Calculated properties

compound  symmetry  system  functional  remark  result
tetragonal ordered Hf0.5Zr0.5S2 (1 0 0) surface  I-4m2, #119  5.1 Å film  r2SCAN  -  computed direct band gap 1.912 eV
Y3Hf3CoHg2  Amm2  neutral Y-on-Hg antisite, 27-atom cell, from the pure elements  PBE  doubtful: it includes the strain energy of another functional's geometry  E_f 1.4 eV
orthorhombic HfTiN  Cmmm, #65  -  PBEsol  -  density of states within about 0.2 eV of the Fermi energy 0.452 states/eV per atom; shear modulus (VRH average) 120.7 GPa; Young's modulus E in the Hill approximation 304.6 GPa
trigonal Si2CGe  P3m1, #156  neutral germanium vacancy (V_Ge) (site 1 of 2), 32-atom cell, from the pure elements  PET-OMat-S (machine-learned potential)  -  E_f -1.6 eV
orthorhombic TiCoSi (0 0 1) surface  Pnma, #62  3.4 Å film  r2SCAN  -  density of states within about 0.2 eV of the Fermi energy 1.044 states/eV per atom
monoclinic ZrSnS2Se2  Pm, #6  2D form, 3 layers  HSE06  doubtful: the gap is so narrow that the bands may be crossed or inverted  computed direct band gap 0.870 eV
L12 LaPb3  -  -  PBE  -  density of states within about 0.4 eV of the Fermi energy 0.609 states/eV per atom; shear modulus (VRH average) 20.76 GPa; Young's modulus E in the Hill approximation 54.35 GPa; C11 66.59 GPa; C12 37.87 GPa; C44 26.58 GPa
Ni3Sn2Bi2  C2/m  (001) surface, 15.6 Å film  LDA  -  density of states within about 0.2 eV of the Fermi energy 0.517 states/eV per atom